{"compound": "Cr3Te2Se2", "space_group": "C2/m", "method": "PET-OMat-S (machine-learned potential)", "E_form [eV per atom]": -0.28}